GeSi2O6 (C2, no. 5) by r2SCAN → unit-cell parameter a 8.645 Å, cell length b 4.898 Å, c 5.488 Å